Computed values

We ran PBEsol at r2SCAN's lattice on the point defect Hᵢ in quartz (SiO₂) (space group P3₂21, no. 154) (defect charge +1, C1 point symmetry) (remark: may depend on the cell's size and k-points) and found that its length of the defect's H-O bond is 1.036 angstrom and its H···O distance from the defect H atom to the nearest acceptor it points toward is 1.71 angstrom.
When the (Va(Zr) + Hᵢ) complex in ordered Hf₀.₅Zr₀.₅O₂ (space group Pc, no. 7) (polar orthorhombic phase, alternating Hf and Zr (001) layers, charge state -3, C1 symmetry) is calculated with HSE06 at r2SCAN's lattice, the length of the defect's H-O bond is 0.963 angstrom and the H···O distance from the defect H atom to the nearest acceptor it points toward is 2.319 angstrom.
When Zr on Hf's site next to interstitial H in monoclinic HfO2 (space group P21/c) (charge +1, C1 symmetry) is calculated with HSE06 at r2SCAN's lattice, the length of the defect's H-O bond is 0.975 angstrom and the H···O distance from the defect H atom to the nearest acceptor it points toward is 1.918 angstrom.
We ran DFT-r2SCAN on the (Cu(Zn) + Hᵢ) complex in B4 ZnO (Cs-symmetric defect, net charge 0) and found that its length of the defect's H-O bond is 0.986 angstrom, its H···O distance from the defect H atom to the nearest acceptor it points toward is 2.455 angstrom and its total spin magnetic moment is 0 Bohr magnetons.
We ran HSE06 at r2SCAN's lattice on interstitial F next to interstitial H in InGaZnO4 (space group P2/m) (Ga and Zn ordered in rows, charge 0, C1 symmetry) and found that its H–O bond length at the defect (84-site supercell, single k-point) is 0.964 angstrom, its H···F separation between the defect's hydrogen atom and the nearest acceptor it points towards in the 84-site cell with a single k-point is 2.024 angstrom and its F–Ga bond length at the defect (84-site supercell, single k-point) is 1.929 angstrom.
We ran PBEsol at r2SCAN's lattice on Si on Zr's site next to interstitial H in monoclinic ZrO2 (space group P21/c) (charge +1, C1 symmetry) and found that its length of the defect's H-O bond is 1.007 angstrom, its H···O distance from the defect H atom to the nearest acceptor it points toward is 1.685 angstrom and its mean Si–O distance (defect Si to 4 O neighbours) is 1.663 angstrom.
We ran RPBE at r2SCAN's lattice on the (Hᵢ + Hᵢ) complex in alpha-Al₂O₃ (defect charge +2, C1 point symmetry) and found that its minimum H-O bond distance at the defect site is 0.997 angstrom, its d(H···O) for the other of the two defect H atoms (to the nearest acceptor it points toward) is 1.662 angstrom, its 2nd smallest bond length r(H–O) at the defect centre is 1.000 angstrom and its d(H···O) to the closest acceptor faced by one of the two H atoms in the defect is 1.666 angstrom.